DFT results

MgHgZn3Te5 [No. 8], V_Zn^{0} (site 2 of 3), 30-atom cell, from the pure elements / PET-OMAD-S (machine-learned potential) / energy of formation: 2.3 eV
BaSc2Pt2 [I4/mmm] / DFT (r2SCAN) / cell parameter a: 4.542 Å / c lattice constant: 11.83 Å
Zr3Co2Ga4 [No. 12] / r2SCAN+rVV10 / theoretical bandgap: 0.0 eV
orthorhombic Cu2GeSe3, Ga_Ge, 1 in 5 / r2SCAN+SOC / electronic DOS in a window of about ±0.4 eV centered on the Fermi energy: 0.240 states/eV per atom
Li2IrI3Br3 [No. 1] / DFT-PBEsol / electronic DOS in a window of about ±0.4 eV centered on the Fermi energy: 0.620 states/eV per atom
Pd5Sn7 [No. 107], O_i^{0}, 36-atom cell / rVV10 / electronic DOS in a window of about ±0.4 eV centered on the Fermi energy: 0.365 states/eV per atom
MnNi3 [No. 194], Co_Mn, 1 in 6 / hybrid DFT (HSE06) (remark: doubtful: the cells may be in different spin or electronic states, so their differences needn't come from the stated change) / electronic DOS in a window of about ±0.4 eV centered on the Fermi energy: 0.274 states/eV per atom / degree of spin polarisation around EF: -29.89 % / net spin magnetization integrated over the cell: 36.85 μB / largest atomic spin magnetic moment: 4.053 μB
A15 Nb3Al [No. 223], Ga_Al, 25% Ga / PBEsol+DMFT / largest persistent d-electron local moment in the paramagnet: 0.183 μB / largest unscreened (instantaneous) d-shell local moment: 1.742 μB